Computed values

When the reaction [C6H6N]* + HfCl4 → Cl* + [C6H6N]HfCl3 at a full inhibitor layer of aniline (bound by aniline + OH* → C6H6N* + H2O; 3.8 per nm²) on non-crystalline RuO₂ skin on Ru(0001) carrying 3.8 OH groups per nm² (native oxide of ruthenium, modelled) (1.57 nm² cell) is calculated with r2SCAN+rVV10 (remark: not checked against measurements; one patch of a glass that a learned potential made), the reaction energy including product desorption, relative to the separated reactants is 0.83 eV.

When an O atom (bonded to 2 In and 2 Zn; 2.83 Å from the defect) at an O vacancy holding two H (charge 0; as two H on metals; the missing O was bonded to 1 In, 1 Ga and 2 Zn; nearest metals Zn at 2.0 Å, Zn at 2.0 Å, Ga at 2.5 Å, In at 2.8 Å and Zn at 3.1 Å) in amorphous InGaZnO_x (In/Ga/Zn molar ratio 2/1/2) is calculated with r2SCAN meta-GGA (remark: not checked against measurements; a learned potential made the glass; includes a lasting rearrangement of the glass; with the core hole its sign may differ), the O 1s binding energy shift in the initial-state approximation, relative to the O mean in the pristine film is 0.33 eV and the change in the atom's initial-state O 1s binding energy on introducing the defect is -0.26 eV.

We ran r2SCAN meta-GGA on the point defect Geᵢ in monoclinic HZO (space group Pc, monoclinic) (an ordered alloy, in the lowest form on its migration path) (remark: a rival form or path lies close; not checked against measurements) and found that its charge-state +4 relaxation volume, Fermi level pinned to the valence band edge is 22.5 Å3 and its relaxation volume (charge state +4, electron reservoir at the CBM) is 30.8 Å3.

We ran transition-state theory on r2SCAN+rVV10 on TaCl5 adsorbed on methylated amorphous SiO₂ with 2.8 × 10¹⁴ Si-CH₃/cm² and 1.4 × 10¹⁴ OH/cm² (SiOCH model) (1.45 nm² cell) (remark: not checked against measurements; one patch of a glass that a learned potential made; the slab may have a lower form) and found that its Arrhenius Ea for molecular desorption at 250 °C is 0.87 eV, its log₁₀ of the Arrhenius prefactor for desorption of the intact molecule, in s⁻¹, at 250 °C is 17.6, its log10 of the first-order rate constant for molecular desorption in s⁻¹ at 150 °C is 7.2, its log10 of the first-order rate constant for molecular desorption in s⁻¹ at 250 °C is 9.2, its log10 of the first-order rate constant for molecular desorption in s⁻¹ at 350 °C is 10.5 and its log10 of the first-order rate constant for molecular desorption in s⁻¹ at 450 °C is 11.5.